formula & space group & system & method & avg. NN distance rNN [Å] & height difference Δz between the highest and lowest atoms [Å] & average spacing between adjacent layers [Å] \\
\hline
rhombohedral BiSbSeTe2 & R3m & 2D sheet, 3 layers & PBE+D3(BJ) & 3.014 & 26.92 & 9.889 \\